DFT results

Task: estimate the r2SCAN+SOC result for Cs2PbBr2At2 (I4/mmm) (at 1.5 GPa).
Answer: computed band gap 1.26 eV

Q: What does LDA give for elpasolite-type NaK2GaF6?
A: The highest zone-centre vibration of the computed cell is 573.5 cm⁻¹.

Q: What does LDA give for BaAl2Cd2 (I4/mmm)?
A: The volume is 24.0 Å³/atom.

Q: What does HSE06+BSE give for Ca2SrTi2O7 (No. 139) (at the lattice parameters of Ca2SrHf2O7)?
A: The binding energy of the lowest direct exciton is 0.473 eV, the energy of the lowest bright exciton is 3.013 eV and the refractive index at 589 nm with excitons is 2.341.

Task: estimate the LDA result for half-Heusler HfPtGe (F-43m).
Answer: hole mass (harmonic mean over directions) 0.343 m_e, shear modulus (Hill average) 68.21 GPa, Young's modulus (Hill average) 181.1 GPa, elastic constant C11 238.8 GPa and elastic constant C12 142.6 GPa

Task: estimate the r2SCAN+rVV10 result for Mo2IrNi (Pmmm).
Answer: volume 13.9 Å³/atom

Task: estimate the SevenNet-0+D3(BJ) (machine-learned potential) result for Sb2S2Se (R-3m).
Answer: elastic constant C44 11.81 GPa and Poisson's ratio (Hill average) 0.318

Q: What does r2SCAN give for BaPtAu4 (Cmmm)?
A: The lowest optical phonon at the zone centre (negative if imaginary) is 48.06 cm⁻¹.